Calculated properties

- (0001)-oriented beta-Si3N4 with surface concentrations of 6.0 NH2/nm2 and 6.0 NH/nm2, reaction N-H* + N-Si(NH2)3* → (N)2Si(NH2)2* + NH3 (condensation; following N-H* + SiCl4 → N-SiCl3* + HCl and then N-SiCl3* + NH3 → N-SiCl2(NH2)* + HCl and then N-SiCl2(NH2)* + NH3 → N-SiCl(NH2)2* + HCl and then N-SiCl(NH2)2* + NH3 → N-Si(NH2)3* + HCl; the grafted Si is bonded to one NH of the surface), simulation cell of area 1.50 nm²: r2SCAN+rVV10 Si–N interatomic distance for the new bond in the product structure 1.74 Å